NaMg2Ta3Re2 (P4/mmm)
functional: r2SCAN meta-GGA
Wulff-shape surface energy Σγ_hkl A$_{hkl}$/ΣA_hkl: 0.77 J/m²
fraction of the Wulff shape covered by the predominant {hkl} family: 71 %
degree of flatness of the equilibrium particle shape: 4.59
elongation of the equilibrium crystal shape: 1
sphericity of the equilibrium crystal shape: 0.64
ΔE$_{f}$ (5 nm particle): 0.210 eV per atom

OZr$_{3}$ (No. 148)
functional: r2SCAN meta-GGA
Wulff-shape surface energy Σγ_hkl A$_{hkl}$/ΣA_hkl: 1.81 J/m²
fraction of the Wulff shape covered by the predominant {hkl} family: 34 %
degree of flatness of the equilibrium particle shape: 1.13
elongation of the equilibrium crystal shape: 1
sphericity of the equilibrium crystal shape: 0.95
ΔE$_{f}$ (5 nm particle): -1.239 eV per atom